Simulation summary

Crystal, Space group, System, Functional, Remark, Result
Ba6MgPbO2, #225, -1% biaxial strain in the (001) plane, PET-MAD-S 1.6 (machine-learned potential), -, E_strain 1.611 meV atom⁻¹; mean biaxial stress (tension positive) -0.763 GPa
Ti5C2N3, #71, +3% biaxial strain in the (001) plane, SevenNet-0 (machine-learned potential), -, E_strain 27.51 meV atom⁻¹; mean biaxial stress (tension positive) 14.34 GPa
ordered Zr0.5Ti0.5S2, #10, "+3% biaxial strain in the (100) plane, other dimensions held", DFT-LDA, -, E_strain 16.79 meV atom⁻¹; mean biaxial stress (tension positive) 4.859 GPa
rhombohedral LaGaO3, -, +3.6% shear strain between [0001] and [1-100], OFR2, -, E_strain 4.038 meV atom⁻¹; τ_shear 2.804 GPa
TaMo15, Pm-3m, +1% biaxial strain in the (001) plane, SevenNet-0 (machine-learned potential), -, E_strain 2.187 meV atom⁻¹; mean biaxial stress (tension positive) 2.163 GPa
W2Co3PtNi2, Pmm2, "+1.5% uniaxial strain along [001], other dimensions held", PET-OMat-S (machine-learned potential), -, E_strain 3.145 meV atom⁻¹; uniaxial tensile stress (negative in compression) 5.205 GPa
Ti3MoC3N, #160, -2.25% biaxial strain in the (10-10) plane, PET-MAD-S 1.6 (machine-learned potential), -, E_strain 16.63 meV atom⁻¹; mean biaxial stress (tension positive) -12.13 GPa
RuZr5N5, #12, +3% uniaxial strain along [100], SevenNet-l3i5 (machine-learned potential), -, E_strain 7.275 meV atom⁻¹; uniaxial tensile stress (negative in compression) 4.972 GPa
Sn, #63, +3% biaxial strain in the (001) plane, PET-MAD-S 1.6 (machine-learned potential), -, E_strain 14.11 meV atom⁻¹; mean biaxial stress (tension positive) 1.944 GPa
La3B2C2N2, #12, +1% biaxial strain in the (100) plane, CHGNet 0.3.0 (machine-learned potential), -, E_strain 0.980 meV atom⁻¹; mean biaxial stress (tension positive) 0.970 GPa
HfVMo2N4, #156, -1% biaxial strain in the (0001) plane, GGA-PBEsol, -, E_strain 4.068 meV atom⁻¹; mean biaxial stress (tension positive) -6.546 GPa
FeTi2Si2, P4/mbm, +1% biaxial strain in the (100) plane, r2SCAN meta-GGA, doubtful, E_strain 1.737 meV atom⁻¹; mean biaxial stress (tension positive) 2.429 GPa
Ca2AsI, P3m1, +1.12% shear strain between [0001] and [1-100], DFT-LDA, -, E_strain -0.150 meV atom⁻¹; τ_shear -0.134 GPa
Zr5Ru4In, #123, +2.4% uniaxial strain along [100], mBEEF, -, E_strain 8.017 meV atom⁻¹; uniaxial tensile stress (negative in compression) 5.890 GPa
Mg6Si2NF, #225, -1.6% biaxial strain in the (111) plane, DFT-LDA, -, E_strain 4.155 meV atom⁻¹; mean biaxial stress (tension positive) -2.748 GPa
ordered Sc0.2Al0.4Ga0.4N, #119, -0.5% biaxial strain in the (001) plane, GGA-PBEsol, -, E_strain 0.453 meV atom⁻¹; mean biaxial stress (tension positive) -1.166 GPa